| compound | symmetry | case | method | result |
|---|---|---|---|---|
| La2ZnIn3 | Cm, monoclinic | - | r²SCAN | stiffness coefficient c46 0.1 GPa |
| Ir5Ga3 | Cmmm, orthorhombic | - | r²SCAN | Ir 5d partial density of states at the Fermi level per eV per Ir atom 0.72; Ga 4s partial density of states at the Fermi level per eV per Ga atom 0.065; Ga 4p partial density of states at the Fermi level per eV per Ga atom 0.15 |
| Sc3ZnIn | Cmcm, orthorhombic | - | r²SCAN | d(log moment)/d(log volume) 0.02; bulk modulus under hydrostatic loading 71.3 GPa |
| RbKCo2Se4 | C2, monoclinic | - | r²SCAN+rVV10 | ΔHf -0.71 eV atom⁻¹ |
| CsHgSbCl6 | P312, trigonal | - | r²SCAN+rVV10 | electron DOS mass mde 1.3 mₑ; effective density of states in the conduction band at 300 K 3.6e+19 cm^-3; energy separation to the next conduction band 1.08 eV; valence-band hole effective mass 27 mₑ; DOS effective mass m*_DOS (holes) 25 mₑ; NV (300 K) 3.2e+21 cm^-3 |
| Ni2PtSi | P4/mmm, tetragonal | - | r²SCAN | 3d orbital population per Ni atom (occupied states) 8.9; normalized first moment of the occupied Ni 3d projected density of states about EF -1.95 eV; 5d orbital population per Pt atom (occupied states) 9.0; normalized first moment of the occupied Pt 5d projected density of states about EF -4.59 eV; 3p orbital population per Si atom (occupied states) 2.9; normalized first moment of the occupied Si 3p projected density of states about EF -5.44 eV |
| Fe3GaN | R-3m, rhombohedral | - | r²SCAN | ρλ along the worst axis 171 ×10⁻¹⁶ Ω m² |
| Ta4Mn | I4/m, tetragonal | - | r²SCAN | computed band gap 0.00 eV |
| AgNiCl2F3 | C2/c | - | r²SCAN+U | nearest-neighbour bond length d(Ni–F) 1.95 Å; nearest-neighbour bond length d(Ag–F) 1.98 Å; nearest-neighbour bond length d(Ag–Cl) 2.32 Å |
| ScZr | C2/m | - | r²SCAN | nearest-neighbour Sc–Sc distance 3.12 Å; nearest-neighbour Zr–Zr distance 3.17 Å |
| Li2SrGeO2S2 | C2, monoclinic | - | r²SCAN | 3p orbital population per S atom (occupied states) 5.0; centre of gravity of the occupied S 3p states with respect to the top of the valence band -1.13 eV |
| Gd3CBr5 | P-1, triclinic | - | r²SCAN+rVV10 shifted to the HSE06 gap | computed absorption onset energy minus bandgap 0.11 eV; E_onset (direct absorption, α = 10/μm) 2.41 eV; optical absorption coefficient for vertical transitions at a wavelength of 589 nm 4.8 per μm; photovoltaic efficiency limit of a 0.5 μm film from direct optical transitions 28.3 % |
| SrLaPt2 | P4/mmm, tetragonal | - | r²SCAN | cell volume per atom 24.7 Å³/atom |
| CuSnF6 | P-1 | - | HSE06 | computed minimum vertical gap between the valence and conduction bands 4.70 eV; computed band gap with SOC 4.59 eV |
| Sr2Au3InAl4 | P-4m2, tetragonal | - | r²SCAN | stiffness coefficient c11 125 GPa; stiffness coefficient c12 35.2 GPa; stiffness coefficient c13 63.1 GPa; stiffness coefficient c33 114 GPa; stiffness coefficient c44 38.3 GPa; stiffness coefficient c66 27.0 GPa |
| MgCrVO4 | Imma | - | r²SCAN+U | density 4.31 g/cm3 |
| RhPt2Cu | Cmmm, orthorhombic | - | r²SCAN | stiffness coefficient c11 418 GPa; stiffness coefficient c12 200 GPa; stiffness coefficient c13 131 GPa; stiffness coefficient c22 342 GPa; stiffness coefficient c23 185 GPa; stiffness coefficient c33 455 GPa |
| Ca2HfZrO6 | P21/c, monoclinic | - | r²SCAN shifted to the HSE06 gap | n∞ 1.97; clamped-ion dielectric permittivity ε(∞) 3.89; index of refraction at 589 nm 2.01; long-wavelength birefringence 0.016; birefringence at 589 nm 0.017; Abbe value 41 |
| AuSeO3 | P-1, triclinic | - | r²SCAN+rVV10 | stiffness coefficient c45 -4.3 GPa; stiffness coefficient c46 -1.5 GPa; stiffness coefficient c56 -5.0 GPa |
| Pd5Pt5Cu2 | C2/m, monoclinic | - | r²SCAN | mean Bader effective charge QB of Pd 0.04 e; mean Bader effective charge QB of Pt -0.19 e; mean Bader effective charge QB of Cu 0.39 e |
| Cs3Ag2PbBr9 | P-3m1 | - | r²SCAN+rVV10 | Im ε_inter at ħω = 3 eV 0.33; Im ε_inter at ħω = 5 eV 2.9 |
| Sr2PoO4 | Pbam, orthorhombic | - | r²SCAN shifted to the HSE06 gap | computed absorption onset energy minus bandgap 0.69 eV; E_onset (direct absorption, α = 10/μm) 4.41 eV; optical absorption coefficient for vertical transitions at a wavelength of 589 nm 0.00 per μm; photovoltaic efficiency limit of a 0.5 μm film from direct optical transitions 4.1 % |
| LaTaIr | P4/nmm, tetragonal | Mössbauer hyperfine parameters of 193Ir | r²SCAN | Ir Mössbauer isomer shift with respect to iridium metal 2.55 mm/s |
| Ba3CaSe4 | Cmmm, orthorhombic | - | r²SCAN+rVV10 | cell volume per atom 33.5 Å³/atom |